At the r²SCAN level, the (100) face of monoclinic Hf5C4N (space group C2/m) (slab thickness = 14.1 Å) shows a surface formation energy of 4.25 J m-2.
At the GGA-PBEsol level, the (010) face of orthorhombic Ca7Pd2Au2 (space group Imm2) (slab thickness = 15.2 Å) shows a surface formation energy of 0.78 J m-2.
At the PET-OMat-S (machine-learned potential) level, the (100) face of tetragonal RhNi (space group I41/amd) (slab thickness = 5.4 Å) shows a surface formation energy of 2.33 J m-2.
At the r²SCAN level, the (110) surface of Pd2AuSn4 (space group C2/m) (11.2 Å film) shows a surface formation energy of 0.71 J m-2.
According to BEEF-vdW, the (001) face of tetragonal TiPd2 (space group I4/mmm) (slab thickness = 12.9 Å) (remark: doubtful: it includes the strain energy of another functional's geometry) has a surface formation energy of 1.52 J m-2.
At the GGA-PBEsol level, the (100) face of orthorhombic HgZn4STe4 (space group Imm2) (slab thickness = 4.3 Å) shows a surface formation energy of 0.25 J m-2.
At the LDA level, the (010) face of monoclinic PdNi3 (space group C2/m) (slab thickness = 7.7 Å) (remark: doubtful: it includes the strain energy of another functional's geometry) shows a surface formation energy of 2.86 J m-2.
According to SevenNet-0 (machine-learned potential), the (11-20) face of rhombohedral hafnium indium carbide (space group R3m) (slab thickness = 8.2 Å) has a surface formation energy of 1.77 J m-2.